[MACE-MPA-0 (machine-learned potential)] L10 NiFe (space group P4/mmm), +1.5% uniaxial strain along [100] (remark: not the ground state): ΔE vs. the undeformed cell = 1.921 meV/atom, axial stress under uniaxial loading (tensile positive) = 3.513 GPa
[PET-OMat-S (machine-learned potential)] rhombohedral LaBa₂SbO₆ (space group R-3), -1% isotropic strain within the (0001) plane: volume = 16.4 A^3/atom
[LDA] monoclinic Au₃Cu₃Pt₂ (space group P2/m) (remark: doubtful: it includes the strain energy of another functional's geometry): ΔE_f = 0.00 eV atom⁻¹
[SCAN] tetragonal HgBeSi₂As₄ (space group I-4): hole effective mass m_h* harmonically averaged over directions = 0.183 m_e
[DD-PBE0] CsSrCO3F (space group P-6m2), -3% biaxial strain in the (11-20) plane: calculated lowest direct bandgap = 8.218 eV
[PBEsol] YNi7Al4 (space group Pm): ΔE_f = -0.47 eV atom⁻¹
[r2SCAN] Cd4Te3Se (space group P-43m), -1.6% biaxial strain in the (001) plane: density ρ = 5.693 g/cm³, average nearest-neighbour interatomic distance = 2.736 Å, minimum distance from Se to its nearest neighbors = 2.686 Å, d_max from Se to its first coordination shell = 2.686 Å, out-of-plane strain normal to (001) = 2.166 %
[PBEsol] triclinic Mg₂Cd₈SeSTe₈ (space group P1), under an applied pressure of 3 GPa: volume = 30.1 A^3/atom